Simulation summary

KLaO6Ti2 (P4/mmm) was studied in GW (G0W0@PBE), where its calculated minimum direct band gap equals 3.420 eV. PdPtSSe3 (P2_1) was studied in rev-vdW-DF2, where its shortest Pd–X distance (X in the first shell) equals 2.440 Å and its maximum first-shell Pd–neighbour separation r_max equals 2.461 Å. 1T-NbS2 was studied in PBE+D3(BJ), where its DOS near EF (about ±0.2 eV) equals 0.548 states/eV per atom, its mean carrier speed at the Fermi energy equals 4.778 10⁵ m/s, its arithmetic mean of the Voigt and Reuss shear moduli equals 40.75 GPa, its Young's modulus E in the Hill approximation equals 96.83 GPa, its c11 equals 173.9 GPa and its c12 equals 33.10 GPa. Au3Co (Pm-3m) was studied in EAM (force field) (remark: not the ground state), where its softest optical mode frequency at q = 0 (negative if unstable) equals 84.75 1/cm.